At the PBE level, CaF2 in P42/mnm (under biaxial strain of +1.2% in the (001) plane) shows an ε_s of 6.6. Experimentally, unstrained CaF2 (fluorite, Fm-3m) has a static permittivity of 6.7 (293 K).
According to revTPSS, Pb2HfTaO6 in Fm-3m has a total DOS at the Fermi energy of 0.436 states/eV per atom.
At the PBE level, Ni in Fm-3m (-2.25% uniaxial strain along [110]) shows a DOS near E_F (about ±0.2 eV) of 1.662 states/eV per atom, a ⟨v_F⟩ of 2.872 10⁵ m/s, a spin polarization ratio near the Fermi energy of -79.51 %, a maximum spin magnetic moment on a single atom of 0.671 μB, a strain energy E_s of 5.662 meV atom⁻¹ and a stress along the uniaxial loading direction (positive for tension) of -6.814 GPa. As measured, unstrained Ni (fcc, Fm-3m) has an ordered moment of 0.6 μB (for Ni, 0 K, neutron diffraction).
At the PBE+D3(BJ) level, Pt3ZrSe8 in P2/m shows a DOS near E_F (about ±0.4 eV) of 0.261 states/eV per atom.